Simulation summary

Compound & Space group & System & Functional & Remark & Result \\
\hline
AgRhS2 & P21/m & - & DFT-r2SCAN & - & calculated E$_{g}$ (direct) 1.17 eV \\
defect chalcopyrite CdAl$_{2}$Te$_{4}$ & - & - & r2SCAN+rVV10 & - & one-dimensional rms displacement of Cd atoms at 0 K 0.047 angstrom; one-dimensional rms displacement of Al atoms at 0 K 0.055 angstrom; one-dimensional rms displacement of Te atoms at 0 K 0.042 angstrom \\
monoclinic BiGeTe$_{3}$ & C2/m & electrons in the conduction band & HSE06+SOC & - & Seebeck coefficient at 600 K and a carrier concentration of 1e+18 cm⁻³ -33 uV/K; Seebeck coefficient at 600 K and a carrier concentration of 1e+19 cm⁻³ -41 uV/K; Seebeck coefficient at 600 K and a carrier concentration of 1e+20 cm⁻³ -96 uV/K; Seebeck coefficient at 600 K and a carrier concentration of 1e+21 cm⁻³ -35 uV/K \\
Ba3Nb5O15 & P4/mbm & - & DFT-r2SCAN & has imaginary modes; without LO-TO splitting & highest phonon wavenumber at q = 0 (without LO–TO splitting) 809 cm⁻¹ \\
rhombohedral Bi$_{2}$ZnPdO$_{6}$ & R3 & - & DFT-r2SCAN & - & C11 206 GPa; C12 135 GPa; C13 69.3 GPa; C33 137 GPa; C44 39.5 GPa; C14 14.2 GPa \\
orthorhombic CoGe (cobalt monogermanide) & Pnma & at 600 K & DFT-r2SCAN & - & κ$_{L}$ ∥ a (within one 100 nm grain) 7.7 W/(m K); phonon thermal conductivity in the b direction inside one 100 nm grain 5.2 W/(m K); lattice thermal conductivity along the c axis within a single 100 nm grain 5.3 W/(m K) \\
horváthite-(Y) (NaY(CO$_{3}$)F$_{2}$) & - & - & DFT-r2SCAN & - & rms displacement u$_{rms}$ of C along [100] at T = 298 K 0.074 angstrom; root mean square displacement (RMSD) of C along the crystallographic b axis at 298 K 0.125 angstrom; 298 K rms displacement ⟨u_c²⟩^(1/2) of carbon atoms 0.083 angstrom; rms displacement u$_{rms}$ of O along [100] at T = 298 K 0.085 angstrom; root mean square displacement (RMSD) of O along the crystallographic b axis at 298 K 0.193 angstrom; 298 K rms displacement ⟨u_c²⟩^(1/2) of oxygen atoms 0.093 angstrom \\
tetragonal NaMnAs & P4/nmm & at 300 K & DFT-r2SCAN & - & median speed of heat-carrying phonons along the lowest-κ direction 1.5 km s⁻¹; median lifetime of the phonons responsible for heat conduction along the hardest heat-flow direction 11 ps \\
cubic Si$_{3}$As$_{4}$ & P$\bar{4}$3m & - & HSE06+SOC & - & thermopower S (undoped, T = 600 K) -46 uV/K; thermopower S (undoped, T = 900 K) -21 uV/K \\
SmSnF7 & P21/c & at 600 K & DFT-r2SCAN & - & frequency at 50% cumulative lattice thermal conductivity for 100 nm grains 43 cm⁻¹; frequency at 90% cumulative lattice thermal conductivity for 100 nm grains 174 cm⁻¹ \\
CdBeSe2 & Pmc21 & - & DFT-r2SCAN & - & largest component of the Pockels tensor 2.34 pm/V; (n³r)_max 35.8 pm/V; maximum electro-optic figure of merit n³r/ε (ε along the field) 3.77 pm/V \\
BaIn2Se2S2 & Cccm & - & r2SCAN+rVV10 and r2SCAN & - & average energy of the polar longitudinal-optic modes 27 meV \\
monoclinic C$_{14}$H$_{10}$HgN$_{6}$S$_{2}$ & C2/c & - & r2SCAN+rVV10 & - & high-frequency edge of the phonon DOS 3221 cm⁻¹; average phonon frequency 991 cm⁻¹; first-moment Debye temperature 1901 K; largest phonon band gap 921 cm⁻¹; ZPVE 184.3 meV atom⁻¹; constant-volume specific heat (Cv, 298 K) 0.682 J/g·K \\
orthorhombic Ti$_{5}$Si$_{4}$ & Pnma & - & DFT-r2SCAN & - & α$_{V}$/3 at 300 K 8.1 ppm/°C; mean α$_{L}$ (300–1000 K) 9.2 ppm/°C; full-QHA average linear expansion coefficient α at 300 K 8.4 ppm/°C; electronic thermal expansion coefficient α$_{el}$ 0.1 ppm/°C; Gruneisen constant at 300 K 1.50; isochoric temperature derivative of pressure at 300 K 3.6 MPa/K \\
ullmannite-type IrSbSe & - & - & DFT-r2SCAN & - & average on-site IFC (Ir) 269 N/m; average on-site IFC (Sb) 234 N/m; average on-site IFC (Se) 186 N/m \\
tetragonal AlP (aluminum phosphide) & P4$_{2}$/mnm & at 300 K & DFT-r2SCAN & - & frequency at 50% cumulative lattice thermal conductivity 99 cm⁻¹; frequency at 90% cumulative lattice thermal conductivity 197 cm⁻¹ \\